Computed values

r2SCAN run on interstitial Cu in amorphous Y2O3, charge state +2, ground-state site in each structural model, averaged over models (remark: this method missed its lab check; a learned potential made the glass) finished: nearest-neighbor distance of Cu = 1.89 angstrom